Simulation summary

PBEsol predicts that Mn2Ti3AlS8 (R-3m) has a DOS near EF (about ±0.4 eV) of 0.578 states/eV per atom, a spin polarization ratio near the Fermi energy of -33.81 % and a largest local magnetic moment (spin contribution) of 3.776 Bohr magnetons.